Computed values

* hexagonal Ta5N6 (space group P63/mcm), V_Ta–C complex, the lowest of the inequivalent Ta sites, C next to 1 N, host N/Ta displaced off the lattice sites: r2SCAN meta-GGA (remark: the real crystal is probably full of vacancies, unlike this ideal one) d_min(C-N) 1.37 Å, off-center displacement of C from the vacancy at the nearest ideal N site 0.27 Å, d(C–nearest vacant Ta site) 2.2 Å